| Crystal | Space group | Functional | Lowest optical phonon frequency at Γ (imaginary shown as negative) [cm-1] |
|---|---|---|---|
| Mg-Pt-In compound MgPt2In | P4/mmm | PET-MAD-S 1.6 (machine-learned potential) | 86.96 |